Simulation summary

Within r2SCAN ΔSCF on r2SCAN+rVV10 geometries, a surface Si atom (bonded to 3 Si, and to Ru of the adsorbate; 3.2 Å below the adsorbate-free surface's top heavy atom) beside reacted RuO4 (split into ORu (on Si) and 3 × O (on Si)) on Si(100)-(2×1), with one NH2 and one H on each dimer, and every NH2 on the same side of the row (coverage 0.85 per nm²) (remark: its lab check passed, but had no case like this; other products may be lower) is found to have a binding energy Eb of the silicon 2p3/2 level with respect to the vacuum level of the surface without adsorbates (calibrated to one measured line) of 102.79 eV, a ΔBE(Si 2p3/2) vs. the substrate peak of -0.46 eV, a Si 2p3/2 CLS in the initial-state approximation, relative to the substrate peak of -0.38 eV and a core-hole screening contribution to the Si 2p3/2 BE shift relative to the substrate signal of -0.08 eV.